Crystal; System; Theory; Remark; Energy of the proposed path's top above the adsorbed reactant [eV]; Energy of the proposed path's top relative to the gas-phase reactant [eV]; Energy of the proposed path's top less that on the clean surface, both relative to the gas [eV]
RhCl(PF3)2* dissociation to Rh(PF3)2* + Cl* on C2H5/Rh(111) with 5.1 C2H5 species/nm²; lateral cell area: 1.57 nm²; optB88-vdW//rev-vdW-DF2; "the same calculation in rev-vdW-DF2 missed its lab check on clean surfaces' barriers; the barrier may be too high, as the path starts above the reactants' lowest state; no saddle was found on the path"; 0.29; -1.64; 1.69